Simulation summary

Calculations on PtTeSe (P-3m1) with TM yield a density of states within about 0.4 eV of the Fermi energy of 0.345 states/eV per atom. Calculations on Pt5Ni4Co (P4/mmm, #123) with PET-OMat-S (machine-learned potential) yield a ΔH_f of -0.10 eV/atom.